Computed values

When Si: silicon with 2 Si and 1 Sn added, structure 6eb761 is calculated with PBEsol, the E$_{rel}$ (start = 0) is -0.91 eV.